DFT results

When cubic double perovskite Sr₂MnTeO₆ is calculated with BEEF-vdW (remark: not the ground state), the maximum local spin moment is 4.406 μB.
When cubic barium scandium iron oxide (Ba₂ScFeO₆) (space group #225) is calculated with LDA (VWN)+U (remark: not the ground state), the maximum local spin moment is 2.694 μB.